Ti2TaPd in P4/mmm
functional: DFT-r2SCAN
imaginary part of the dielectric constant due to interband transitions at 0.5 eV: 59
imaginary part of the dielectric constant due to interband transitions at 0.75 eV: 59
imaginary part of the dielectric constant due to interband transitions at 1 eV: 42
imaginary part of the dielectric constant due to interband transitions at 1.25 eV: 36
imaginary part of the dielectric constant due to interband transitions at 1.5 eV: 31
imaginary part of the dielectric constant due to interband transitions at 2 eV: 20

CaGa in Cmcm
functional: DFT-r2SCAN
imaginary part of the dielectric constant due to interband transitions at 3 eV: 9.4
imaginary part of the dielectric constant due to interband transitions at 5 eV: 5.6

orthorhombic Sr3Pt4Ge4 in Immm
functional: DFT-r2SCAN
imaginary part of the dielectric constant due to interband transitions at 3 eV: 7.1
imaginary part of the dielectric constant due to interband transitions at 5 eV: 5.7

tetragonal Zr3Tc2Au in P4/mmm
functional: DFT-r2SCAN
imaginary part of the dielectric constant due to interband transitions at 3 eV: 24
imaginary part of the dielectric constant due to interband transitions at 5 eV: 12